DFT results

At the PBE0-D3(BJ) level, the gas-phase reaction C2H6 → C2H4 + H2 (remark: not checked against measurements) shows a reaction enthalpy at 298 K of 156.8 kJ/mol and a reaction entropy at 298 K and 1 bar of 122 J/(mol K). According to r²SCAN+rVV10, one CH4 molecule in a-SiN:H with 20 at.% H (Si$_{44}$N$_{62}$H$_{26}$ model) (at one cell's lowest site, centred 2.09 Å from the nearest atom of the undisturbed glass, closest contact H to H 1.94 Å, at rest) (remark: the glass is a bond-switching model) has a harmonic wavenumber of the guest with the glass held still (highest mode) of 3170 cm-1, a harmonic wavenumber of the guest with the glass held still (2nd highest mode) of 3150 cm-1, a harmonic wavenumber of the guest with the glass held still (3rd highest mode) of 3140 cm-1, a harmonic wavenumber of the guest with the glass held still (4th highest mode) of 3010 cm-1, a harmonic wavenumber of the guest with the glass held still (5th highest mode) of 1550 cm-1 and a harmonic wavenumber of the guest with the glass held still (6th highest mode) of 1540 cm-1. At the r²SCAN molecular dynamics level, the recoil ejection of CH from the surface of diamond(111), with one H on each top C atom (kick along the outward normal to the group CH as a whole, which has 3 C-C bonds to the surface and whose C lies 1.10 Å below the highest atom, 0.88 nm² cell at 0 K, one trajectory after a recoil of 15.74 eV) shows a magnetic moment within the CH's atomic spheres (at 3.66 fs) of 0.00 μB, a magnetic moment within the CH's atomic spheres (at 8.2 fs) of 0.00 μB, a magnetic moment within the CH's atomic spheres (at 15.63 fs) of 1.04 μB, a magnetic moment within the CH's atomic spheres (at 26.13 fs) of 1.07 μB, a magnetic moment within the CH's atomic spheres (at 38.13 fs) of 0.69 μB and a magnetic moment within the CH's atomic spheres (at 50.13 fs) of 0.68 μB. According to DFT-r2SCAN, a Ga atom (bonded to 4 O; 3.50 Å from the defect) at an O vacancy holding one H (charge +1; as H on metal; the missing O was bonded to 3 Ga; nearest metals Ga at 1.7 Å, Ga at 2.0 Å, Ga at 2.2 Å, Ga at 3.5 Å and Ga at 3.5 Å) in amorphous In-Ga-Zn oxide (In:Ga:Zn = 1:3:2) (remark: not checked against measurements; a learned potential made the glass; without the cell's charged background, about 0.2 eV higher per unit of positive charge; with the core hole its sign may differ) has an initial-state Ga 1s binding-energy shift (relative to its element's mean in the defect-free film) of -0.14 eV and an initial-state Ga 1s binding-energy shift (relative to the same atom without the defect) of 0.23 eV. At the RPBE on rev-vdW-DF2 geometries level, Nb single atom on defective free-standing 1H-TaS$_{2}$ monolayer with one missing Ta atom (remark: the same calculation in r2SCAN+rVV10 missed its lab check) shows a binding energy (at its deepest site, against the free atom, positive if bound) of 11.77 eV and an energy relative to an adatom on the pristine sheet (at its deepest site) of -5.96 eV. At the ωB97M-V//r²SCAN+rVV10 level, phenol adsorbed on Si(100)-(2×1), with one H on each dimer atom (coverage 0.85 per nm², intact) (remark: not checked against measurements) shows an adsorption energy (negative if bound) of -0.41 eV. At the DFT-r2SCAN level, vacancy-compensated Gd-doped ZrO$_{2}$ in the antipolar Pbca structure, 6.25% Gd on cation sites, 1.56% V_O on O sites (clamped to the polar phase's (001) plane at 0% biaxial strain, in its own lowest orientation, one quasi-random Zr30Gd2O63 cell) (remark: not checked against measurements) shows a shortest edge of the pseudocubic cell of 5.074 Å, a middle edge of the pseudocubic cell of 5.099 Å and a longest edge of the pseudocubic cell of 5.292 Å. At the CCSD(T)//ωB97X-D3(BJ) level, gaseous NBr (name: nitrogen monobromide) (remark: not checked against measurements) shows a vertical ionization energy of 10.51 eV, an adiabatic ionization energy of 10.34 eV, a vertical electron affinity of 0.72 eV, an adiabatic electron affinity (the anion is in loosely held pieces) of 1.32 eV and an anion vertical detachment energy (the anion is in loosely held pieces) of 3.22 eV. At the HSE06 on r²SCAN geometries level, an O atom (bonded to 3 In; 3.36 Å from the defect) at interstitial H (charge -1; as H on metal; nearest metals In at 1.9 Å, In at 2.0 Å, In at 3.2 Å, In at 3.4 Å and In at 3.5 Å) in indium gallium oxide (amorphous, 3 In per 1 Ga) (remark: such values missed their lab check; a learned potential made the glass; usually not the lowest form at this charge) shows a quadrupole coupling C_Q of ¹⁷O of 5.35 MHz. At the CCSD(T)//ωB97X-D3(BJ) level, the fragmentation of gaseous CH$_{3}$CF$_{2}$ into CF$_{2}$ and CH$_{3}$⁻ upon electron capture (parent molecule: 1,1-difluoroethyl radical) (remark: not checked against measurements) shows a thermochemical threshold energy at 0 K of 2.42 eV. According to r²SCAN+rVV10, the reaction PH2(tBu) → C4H10P* + H* (by P-H scission, with the H going to the surface's N, opening one of the surface's Si-N bonds; PH2(tBu) = (tert-butyl)phosphine) on amorphous Si$_{3}$N$_{4}$ film surface with NH$_{2}$ and NH site densities of 4.3 and 4.3 nm⁻², respectively (1.16 nm² cell) (remark: this method missed its lab check on barriers; its edge-sharing tetrahedra may be unusually reactive; one patch of a glass that a learned potential made; the slab has a lower form) has an activation barrier (from the adsorbed state) of 1.74 eV and a transition-state energy (relative to the separated reactants) of 1.21 eV. According to B2GP-PLYP-D3(BJ)//ωB97X-D3(BJ), the dissociative (e,2e) reaction of gas-phase SiHFBr leading to neutral SiHBr and the F⁺ ion (remark: not checked against measurements) has a thermochemical threshold energy at 0 K of 22.48 eV. According to RPBE//rev-vdW-DF2, MoO$_{2}$(ad) → MoO(ad) + O(ad) on β-Mo$_{2}$N(001) (Mo/N-terminated) has an activation barrier from the adsorbed reactant of 1.85 eV. At the harmonic transition-state theory on rev-vdW-DF2 level, the reaction CH2C(C)CH2* → CH2C(C)CH* + H* on Al-terminated RuAl(100) precovered with 1.9 tmm per nm² (1.07 nm² cell, tmm: trimethylenemethane) (remark: this method missed its lab check on clean surfaces' barriers) shows a log10 of the forward rate constant in s⁻¹ (200 °C) of -4.4, a log10 of the forward rate constant in s⁻¹ (300 °C) of -1.3, a log10 of the forward rate constant in s⁻¹ (400 °C) of 0.9 and a log10 of the backward rate constant in s⁻¹ (300 °C, per site at unit coverages) of 9.4. According to r²SCAN+rVV10, a Ge dangling bond (backed by two Ge and one O) near the interface of GeO2 on Ge(001) (0.9 Å into the Ge from interface 1, total charge 0, reaction: Ge-H + H′2 → Ge-H′ + HH′) (remark: one path at one site in one model; an end point may not be fully relaxed; not checked against measurements) has an energy of the initial state relative to the neutral passivated site alone and H2 in the gas of 0.26 eV. At the r²SCAN+rVV10 level, Mg-substituted polar orthorhombic ZrO$_{2}$ with Mg on 3.12% of cation sites and 1.56% of the O sites vacant to compensate it ((001) film at -2% biaxial strain, one quasi-random Zr31MgO63 cell) (remark: not checked against measurements) shows a lattice constant a of 5.156 Å, a lattice constant b of 4.957 Å and a lattice constant c of 5.162 Å. According to rev-vdW-DF2//r²SCAN+rVV10, the reaction HfCp2Me2 → Hf(C5H5)Me2* + C5H5* (HfCp2Me2 = bis(cyclopentadienyl)dimethylhafnium) on bare Ru(0001) slab (1.01 nm² cell) (remark: not checked against measurements) has a reaction energy (from the separated reactants to the adsorbed products) of -3.34 eV. At the harmonic transition-state theory on optB88-vdW//rev-vdW-DF2 level, SiH$_{3}$CH$_{3}$* decomposition to CH$_{3}$* + SiH$_{3}$* on an Si-terminated PtSi(011) slab with axes labelled so that b < a < c (remark: the same calculation in rev-vdW-DF2 missed its lab check on barriers) shows a log10 of the forward rate constant in s⁻¹ (200 °C) of -2.3, a log10 of the forward rate constant in s⁻¹ (300 °C) of 0.1, a log10 of the forward rate constant in s⁻¹ (400 °C) of 1.7, a log10 of the backward rate constant in s⁻¹ (300 °C, per site at unit coverages) of -10.9 and a log10 of the reaction probability per collision from the gas (300 °C) of -11.6. According to LAK on r²SCAN geometries, an O atom (bonded to 2 In and 1 Ga at 1.82 to 2.29 Å) in amorphous oxide with a metal composition of In:Ga:Zn = 2:1:3 (defect-free, quenched sample 2) (remark: such values missed their lab check; a learned potential made the glass) has a quadrupole coupling C_Q of ¹⁷O of 4.64 MHz. At the ωB97M-V//ωB97X-D3(BJ) level, gaseous FeOBr2⁻ (sextet, anion of: dibromooxoiron) (remark: the quartet is spin-contaminated, so the true gap may differ much) shows an electronic energy of the quartet relative to the sextet of 0.24 eV. According to rev-vdW-DF2, the band of the rock of CH3 bonded to N (mixed with the antisymmetric deformation of CH3 bonded to N; the highest in wavenumber of 3 such; 2 modes per cell) at the reacting site after the step O-H* + HfCp(NMe2)3 → O-Hf(C5H5)(NMe2)2* + HNMe2 on α-cristobalite SiO$_{2}$(101) surface with 4.9 single silanol groups per nm² (1.6 nm² cell) (remark: not checked against measurements; the product may have lower forms) has an infrared intensity (per cell, field normal to the surface) of 3.0 km/mol. At the scalar-relativistic ωB97M-V level, the sodium–xenon neutral-atom pair in isolation (lowest electronic state found, classical scattering by the repulsive part of the potential, by centre-of-mass energy) (remark: not checked against measurements) shows a momentum-transfer cross section (at 100 eV) of 3.92 Å², a momentum-transfer cross section (at 300 eV) of 2.27 Å² and a momentum-transfer cross section (at 1000 eV) of 1.13 Å². At the PBE0-D3(BJ) level, the gas-phase reaction GaCl3(py) → GaCl3 + pyridine (py: pyridine) (remark: this method missed its lab check) shows a bond dissociation enthalpy at 298 K of 143.2 kJ/mol and a reaction entropy at 298 K and 1 bar of 151 J/(mol K). According to DFT-HSE06, orthorhombic Ga$_{9}$Pd$_{2}$Lu$_{3}$ in Immm, orthorhombic (r2SCAN structure, axes a < b < c) has a product ρλ of resistivity and mean free path (constant mean free path, along a) of 32.2 ×10⁻¹⁶ Ω m², a product ρλ of resistivity and mean free path (constant mean free path, along b) of 39.9 ×10⁻¹⁶ Ω m², a product ρλ of resistivity and mean free path (constant mean free path, along c) of 45.2 ×10⁻¹⁶ Ω m² and a product ρλ of resistivity and mean free path (constant mean free path, from the conductivity's mean over directions) of 38.3 ×10⁻¹⁶ Ω m². At the ωB97X-D3(BJ) level, the gas-phase reaction Si(OCH3)3(CH2CH2CH3) + Si(O)(OSiH3)3 → Si(OCH3)3(CH2CH2CH2) + Si(OH)(OSiH3)3 (second reactant: a molecular model of a non-bridging oxygen, which is an Si-O radical; surface modeled: silica) shows a O-H distance (new bond in the second product) of 0.96 Å, a O-H Mayer bond order (new bond in the second product) of 0.93 and a Hirshfeld charge on the O at the reaction site in the second product of -0.31 e. According to RPBE on rescaled r²SCAN geometries, a free-standing 0.72 nm thick (0001) film of TaN in P-6m2 (5 atomic layers, both faces Ta-terminated, 300 K, current along [1-100]) (remark: not checked against measurements; functionals differ widely on its moments) has a ballistic conductance per width (Fermi level shifted by -0.2 eV) of 10.4 G₀/nm, a ballistic conductance per width (Fermi level shifted by -0.1 eV) of 9.34 G₀/nm, a ballistic conductance per width (Fermi level shifted by +0.1 eV) of 6.87 G₀/nm and a ballistic conductance per width (Fermi level shifted by +0.2 eV) of 5.52 G₀/nm. According to HSE06 on r²SCAN geometries, an O atom (bonded to 2 In and 1 Zn; 3.97 Å from the defect) at interstitial H (charge +1; as a hydroxyl; nearest metals Ga at 2.3 Å, Zn at 2.4 Å, Ga at 2.7 Å, Zn at 2.9 Å and Ga at 3.6 Å) in amorphous oxide with a metal composition of In:Ga:Zn = 1:1:2 (remark: such values missed their lab check; a learned potential made the glass) has a quadrupole coupling C_Q of ¹⁷O of 6.18 MHz. According to scalar-relativistic r²SCAN, the bromine–mercury neutral-atom pair in isolation (lowest electronic state found, positive if the Hg end is positive) has a dipole moment (0.8 Å apart) of -2.01 D, a dipole moment (0.9 Å apart) of -1.58 D, a dipole moment (1 Å apart) of -1.44 D, a dipole moment (1.1 Å apart) of -1.25 D, a dipole moment (1.2 Å apart) of -1.06 D and a dipole moment (1.3 Å apart) of -0.89 D. According to rev-vdW-DF2, Si-terminated HfSi(210) (lattice constants b < c < a) with adsorbed SiBrCl$_{3}$ (remark: this method missed its lab check) has an adsorption energy (negative if bound) of -0.75 eV and a formation energy (against HCl(g), SiH4(g), HBr(g) and H2(g)) of -3.86 eV. At the HSE06 on r²SCAN+rVV10 geometries level, vacancy-compensated Zn-doped ZrO$_{2}$ in the antipolar Pbca structure, 9.38% Zn on cation sites, 4.69% V_O on O sites (stress-free, one quasi-random Zr29Zn3O61 cell) (remark: not checked against measurements) shows a calculated band gap (counting any defect levels) of 5.0 eV. According to r²SCAN ΔSCF on HSE06 geometries, an O atom (bonded to 1 H at 1.02 Å, 1 Si at 1.67 Å and 1 In at 2.14 Å; bonded to the added H; 1.3 Å into the amorphous SiO2 from the interface) at an O vacancy with added 2 H (charge +4; 0.8 Å into the amorphous SiO2 from the interface) in a stack of amorphous SiO$_{2}$ on an amorphous InGaZnO$_{4}$ substrate (remark: atoms' shifts narrowly missed their lab check; one small model of the interface; includes a wider rearrangement of the stack; the passivant doesn't stay bonded at the defect) has a core-level O 1s binding-energy shift (relative to the same atom without the defect) of 4.32 eV. At the transition-state theory on rev-vdW-DF2//r²SCAN+rVV10 level, the reaction Hf(NMe2)4 → C8H23HfN4* + H* (by C-H scission; Hf(NMe2)4 = tetrakis(dimethylamido)hafnium) at a full inhibitor layer of HCOOH (bound by HCOOH → CHO2* + ½ H2; 6.7 per nm²) on bare Cu(111) slab (1.48 nm² cell, gas at 10 Pa) (remark: not checked against measurements; an unconfirmed saddle; assumes that the H is carried off; the inhibitors move aside, over an unknown barrier; with estimated vibrations) shows a log10 of the net rate per site in s⁻¹, ignoring competing reactions (150 °C) of -3.3, a log10 of the net rate per site in s⁻¹, ignoring competing reactions (250 °C) of -3.7 and a log10 of the net rate per site in s⁻¹, ignoring competing reactions (350 °C) of -3.9.